{"compound": "amorphous Ga-Zn-O with Ga:Zn = 5:1", "system": "O atom (bonded to 1 Ga and 3 Zn; 3.99 Å from the defect) at interstitial H (charge -1; as a hydroxyl; nearest metals Ga at 2.3 Å, Ga at 2.4 Å, Ga at 2.6 Å, Ga at 2.7 Å and Zn at 3.1 Å)", "method": "HSE06 on r²SCAN geometries", "remark": "such values missed their lab check; a learned potential made the glass; metals trap two of the electrons", "quadrupole coupling C_Q of ¹⁷O [MHz]": 2.42}
{"compound": "Pd(OH)(Me-amd) + e⁻ → Pd(OH)⁻ + Me-amd (gas-phase DEA)", "system": "Me-amd: N,N'-dimethylacetamidinato", "method": "ωB97M-V//ωB97X-D3(BJ)", "remark": "not checked against measurements", "thermochemical threshold energy at 0 K [eV]": 1.38}
{"compound": "NiSi(010) (clean surface, Pnma indexing, b = shortest axis)", "system": "C atom (bonded to 3 H and N; one of 8 alike) of intact adsorbed Sn(NMe2)4, adsorbed at an areal density of 0.44/nm²", "method": "r²SCAN on r²SCAN+rVV10 geometries", "remark": "the thin slab distorts; the surface is metastable, as it has a lower form; at best metastable, as a reacted form is lower; a charge-transfer final state, so the main line may lie higher", "Bader charge of C (with the core hole, counting its charge) [e]": -0.76, "adsorbate's gain of Bader electrons with the core hole (which overstates the charge transfer)": 0.51}
{"compound": "otherwise H-saturated Ge(110) surface", "system": "those unreacted Ge-H bonds that were held in place (9 per cell) around the step GeH3* → GeH* + H2(g) (at two bonded surface atoms (Ge-GeH3 and Ge-H)), A_cell = 1.4 nm²", "method": "finite-field PBEsol", "remark": "not checked against measurements; each bond is taken as a local mode", "summed infrared intensity of their stretches (before the step, field normal to the surface) [km/mol]": 113}
{"compound": "molecularly adsorbed 1,3-cyclohexadiene on Ir (100)", "system": "1.86 nm² cell, chd: 1,3-cyclohexadiene", "method": "rev-vdW-DF2", "remark": "a forced packing, past saturation", "work function (3.2 per nm²) [eV]": 4.09, "mean Bader charge per adsorbate (3.2 per nm²) [e]": -0.26, "work function (4.3 per nm²) [eV]": 4.03, "mean Bader charge per adsorbate (4.3 per nm²) [e]": -0.24}
{"compound": "rearranged form of fluorinated α-Al2O3(1-102), with terminal F and bridging F, after adsorbing 6.6 HF per nm²", "system": "A = 1.22 nm² per surface cell", "method": "HSE06//r²SCAN+rVV10", "remark": "a rebuilt layer, which a real surface needn't reach", "highest occupied level of the slab's upper half (relative to vacuum) [eV]": -8.74, "lowest unoccupied level of the slab's upper half (relative to vacuum) [eV]": -1.38}
{"compound": "aqueous In-N scission with F⁻ as the etching species (In(OH)2(H2O)-NHIn(OH)2(H2O) cluster for InN)", "system": "1 M etchant, 3 more waters treated explicitly, bond from the metal to the incoming group forms first", "method": "r²SCAN-D4/SMD//B3LYP-D4", "remark": "this method missed its lab check; the metal has fewer neighbors than in many solids, so may react far more easily than its film; the metal may hold too few waters; ωB97M-V's barriers on metals are below measured ones; forms with a further bridge, which can be much lower, were left out", "Gibbs energy barrier at 25 °C (largest rise from the reactants or any minimum reached first) [kJ/mol]": 60.8, "log10 of the Eyring rate per bond in s⁻¹ (25 °C, 1 mol/L of etchant)": 2.1}
{"compound": "clean Mo(110) surface", "system": "band of the C-H stretch of CH3 bonded to Mo and Si (the 2nd highest in wavenumber of 3 such; one mode per cell) at the reacting site after the step SiHMe3 → SiMe3* + H*, A_cell = 1.1 nm²", "method": "PBEsol", "remark": "the product may have lower forms", "mean length of the stretching bonds [Å]": 1.148}
{"compound": "Cl-terminated Si(100)-(2×1) with 6.8 Cl per nm² replaced by F", "system": "one impact of a neutral 25 eV Ar atom, 0° incidence (along the normal), aimed 0.1 Å from the top Si atom, passing an F 1.5 Å above the top at 0.59 Å and an Si at the top at 0.10 Å, slab temperature 0 K", "method": "r²SCAN+rVV10 on r²SCAN geometries", "remark": "not checked against measurements; one trajectory, not a mean", "lasting energy change (of the relaxed slab and whatever left it, at rest, over the untouched slab and the free projectile) [eV]": 3.21}
{"compound": "c-boron nitride", "system": "defect pair of Mg incorporated on the B sublattice and Mg incorporated on the B sublattice, charge -1, spin 1/2, about C2v symmetry, nucleus: B with 4 N at 1.46 to 1.60 Å, 1.46 Å from the atom with the most spin, mean of 2 alike", "method": "HSE06", "remark": "the sign means little, as η is near 1", "quadrupole coupling eQVzz/h of ¹¹B [MHz]": -0.48, "field-gradient asymmetry η": 0.95}
{"compound": "divanadium nitride (V2N)", "space_group": "P-31m", "system": "O_i migration, fast-diffusion direction, which lies in the (001) plane, H2O/H2 atmosphere at 1 bar per gas, dilute-limit model excluding compound formation", "method": "r²SCAN+rVV10 + harmonic transition-state theory on rescaled r²SCAN geometries and vibrations", "remark": "not checked against measurements; one saddle of the network is mostly a move of host atoms, with an assumed prefactor; beyond the dilute limit, so only a formal value", "log10 of the permeability in atoms/(m s) (100 °C)": 1.4, "log10 of the permeability in atoms/(m s) (400 °C)": 9.6, "log10 of the permeability in atoms/(m s) (800 °C)": 13.5}
{"compound": "additional calcium atom in the amorphous Zn2SiO4 matrix", "system": "Fermi energy at midgap", "method": "r²SCAN+rVV10 on r²SCAN geometries", "remark": "not checked against measurements; a learned potential made the glass", "most stable charge state [e]": 2}
{"compound": "co-substituted antipolar Pbca-Hf0.5Zr0.5O2 with La at a cation fraction of 6.25% and H at an anion fraction of 3.12%", "system": "stress-free, Hf15Zr15La2O62H2 SQS supercell, one configuration", "method": "r2SCAN", "remark": "not checked against measurements", "shortest edge of the pseudocubic cell [Å]": 5.059, "middle edge of the pseudocubic cell [Å]": 5.117, "longest edge of the pseudocubic cell [Å]": 5.273}
{"compound": "HfO2/SiO2/Si0.75Ge0.25(001) (channel strained to Si)", "system": "Ge atom (bonded to 1 B at 2.08 Å, 2 Si at 2.38 to 2.40 Å and 1 Ge at 2.43 Å; bonded to the added B; 1.7 Å into the Si0.75Ge0.25 from the Si0.75Ge0.25/SiO2 interface at the channel's lower face) at a Si dangling bond (backed by two Ge and one O) with B in place of the Si (charge 0; 0.9 Å into the Si0.75Ge0.25 from the Si0.75Ge0.25/SiO2 interface at the channel's lower face) in a stack", "method": "HSE06", "remark": "one small model of the interface; the alloy is an ordered stand-in", "intrinsic-atomic-orbital (IAO) charge of Ge (ground state) [e]": -0.06}
{"compound": "palladium silicide (Pd2Si)", "space_group": "P-62m", "system": "one He atom captured by the Si monovacancy, lowest-energy Si site, He coordinated to 9 Pd", "method": "r2SCAN", "Bader charge of He [e]": -0.08, "Bader volume of He [Å³]": 5.9}
{"compound": "solid Rh(C8H13O3)3 (C8H13O3 has SMILES CC([O-])=CC(=O)OC(C)(C)C)", "system": "molecular crystal, sp. gr. P21/c, Z(primitive) = 4, assumed isotypic with the Fe analogue", "method": "r²SCAN-D4//rev-vdW-DF2", "remark": "the same calculation in rev-vdW-DF2 missed its lab check on differences between like compounds", "static sublimation energy (no vibrations) [kJ/mol]": 142.8, "sublimation enthalpy at 298 K (estimated as the static energy minus 2RT) [kJ/mol]": 137.9, "D4 dispersion part of the static sublimation energy [kJ/mol]": 106.5}